Simulation summary

intermetallic Fe3Co2Pd(100) surface (space group #65), 4.0 Å thick by DFT-PBE => mean NN distance 2.443 Å, height difference between the highest and lowest nuclei in the film 2.434 Å, closest atom–atom distance 2.397 Å
L1₀-ordered AuAg(110) surface, 8.2 Å thick by PW91 => surface formation energy 1.1 J m-2
ordered Na0.75Li0.25S(11-20) surface (space group #187), 8.6 Å thick by vdW-DF => IP 4.0 eV
monoclinic hafnia(010) surface (space group #14), 5.2 Å thick by HSE06@PBE => theoretical band gap Eg 3.5 eV; vs experimental value: bulk HfO2 (monoclinic, P21/c): band gap 6.0 eV (approximate)
potassium lutetium sulfide (KLuS2) (space group #166) by HSE06@PBE => theoretical Eg (direct) 4.319 eV
molybdenum tetraboride (MoB4) (space group #71), (110) surface plane, 10.1 Å thick by DFT-PBEsol => surface formation energy 2.3 J m-2
NaCl-type calcium selenide, Pb(Ca), 1/16 substitution by SevenNet-l3i5 (machine-learned potential) => ΔE_sub 3.1 eV
hafnium germanide Hf3Ge2 (space group #127), (100) surface plane, 14.2 Å thick by DFT-r2SCAN => density of states within about 0.2 eV of the Fermi energy 0.672 states/eV per atom